Computed values

fourth transition state in the aqueous cleavage of the Hf-O bond of Hf(OH)3-OHf(OH)3 (a cluster model of HfO2) by HO2⁻ (keeping its O-O bond), 3 further explicit waters, etchant at 1 mol/L, a path on which the metal first binds the new group; at this point: Hf-O breaks | ωB97M-V/SMD//B3LYP-D4 | Hf-O Wiberg bond order (bond to the leaving group): 0.07 | intrinsic atomic orbital charge on the central Hf: 1.70 e | intrinsic atomic orbital charge on the leaving O: -0.86 e